| formula | symmetry | theory | remark | result |
|---|---|---|---|---|
| R-3m Sr2NBr(0001) on F-43m GaAs(111)B, fit 2 | - | r2SCAN+rVV10 with HSE06 band edges | - | VBO (Sr$_2$NBr − GaAs) -0.0183 eV; CBO (Sr$_2$NBr − GaAs) 1.55 eV |
| RbAu(110)/InGaSb$_2$(100) [zincblende (110)] interface | - | r2SCAN+rVV10 with HSE06 band edges | - | VBO (RbAu − InGaSb$_2$) -0.363 eV; CBO (RbAu − InGaSb$_2$) -0.295 eV |
| Co3Ti on amorphous ZrO2 | - | DFT-r2SCAN | a learned potential made the glass; this method failed a lab check: effective work function on HfO₂ | effective work function 4.09 eV |
| Ir(111) on LaAlO3(10−10) (rhombohedral perovskite structure) | - | r2SCAN+rVV10 | this method failed a lab check: a work of adhesion's change between two substrates | ideal work of separation (W$_{sep}$) 1.13 J/m²; work of adhesion (lesser of the work of separation and twice the metal surface energy) 1.13 J/m²; Young–Dupré contact angle 128 deg |
| ScS(100) deposited on GaAs(100) | - | r2SCAN+rVV10 | this method failed a lab check: work of separation | separation work 0.891 J/m² |
| PrNbO$_4$(22$\bar{1}$) covered by Au(111) | - | r2SCAN+rVV10 with HSE06 band edges | this method failed a lab check: a barrier's change between two metals on one substrate; 4f levels left out | n-SBH 2.13 eV; p-SBH 3.11 eV |
| pyrochlore Bi2Sn2O7 | Fd-3m | DFT-r2SCAN | - | atomic volume 13.6 Å³/atom |
| Cr/Ge(001) interface | - | DFT-r2SCAN | - | areal energy density of the interface 1.38 J/m² |
| WSe$_2$/Mo$_x$W$_{1-x}$Te$_2$ (x = 0.5) heterobilayer | - | HSE06 with r2SCAN's spin-orbit shift | - | theoretical band gap of Mo$_{0.5}$W$_{0.5}$Te$_2$ 1.29 eV; theoretical band gap of WSe$_2$ 1.72 eV |
| PtCoO$_2$(11$\bar{2}$0) deposited on SrAgP(10$\bar{1}$0), lattice match 2 | - | r2SCAN+rVV10 | - | minimum atom–atom distance between film and substrate 2.17 Å; interface dipole potential 0.768 eV |
| Cmc21 K2S3(110) on P63/mmc MoTe2(0001) | - | r2SCAN+rVV10 | - | separation work 0.266 J/m²; minimum atom–atom distance between film and substrate 3.32 Å; interface dipole potential -0.532 eV |
| PtSeS/PtTeSe heterobilayer | - | HSE06 with r2SCAN's spin-orbit shift | - | theoretical band gap of PtTeSe 1.13 eV; theoretical band gap of PtSeS 2.11 eV |
| In0.125Al0.0625Ga0.8125As/Al0.4375Ga0.5625As0.75Sb0.25 on GaAs(001) | - | HSE06 with spin–orbit coupling | - | CBO (Al$_{0.4375}$Ga$_{0.5625}$As$_{0.75}$Sb$_{0.25}$ − In$_{0.125}$Al$_{0.0625}$Ga$_{0.8125}$As) 0.414 eV; VBO (In$_{0.125}$Al$_{0.0625}$Ga$_{0.8125}$As − Al$_{0.4375}$Ga$_{0.5625}$As$_{0.75}$Sb$_{0.25}$) -0.149 eV; theoretical band gap of In$_{0.125}$Al$_{0.0625}$Ga$_{0.8125}$As 1.19 eV; theoretical band gap of Al$_{0.4375}$Ga$_{0.5625}$As$_{0.75}$Sb$_{0.25}$ 1.45 eV |
| Al$_x$Ga$_{1-x}$P (x = 0.5625)/AlAs$_{1-x}$P$_x$ (x = 0.9375) on a (001) Al$_{0.5625}$Ga$_{0.4375}$P substrate | - | HSE06 with spin–orbit coupling | - | CBO (AlAs$_{0.0625}$P$_{0.9375}$ − Al$_{0.5625}$Ga$_{0.4375}$P) -0.269 eV; VBO (Al$_{0.5625}$Ga$_{0.4375}$P − AlAs$_{0.0625}$P$_{0.9375}$) 0.197 eV; theoretical band gap of Al$_{0.5625}$Ga$_{0.4375}$P 2.24 eV; theoretical band gap of AlAs$_{0.0625}$P$_{0.9375}$ 2.16 eV |
| BaSnO$_3$(110)/cubic CdS(110) interface | - | r2SCAN+rVV10 with HSE06 band edges | - | VBO (BaSnO$_3$ − CdS) -1.46 eV; CBO (BaSnO$_3$ − CdS) -0.988 eV |
| LaGaO$_3$(110) covered by Hf$_2$Ge(112) | - | r2SCAN+rVV10 with HSE06 band edges | this method failed a lab check: a barrier's change between two metals on one substrate | n-SBH 1.19 eV; p-SBH 4.32 eV |